Calculations on GaAlIn2NSb3 (Pmm2, No. 25) with GGA-PBEsol (remark: doubtful: the cell and its end members may not have kept one structure) yield an excess enthalpy over a mechanical mixture of Pmm2 In2Al2NSb3 and Pmm2 In2Ga2NSb3 of 41.20 meV per atom.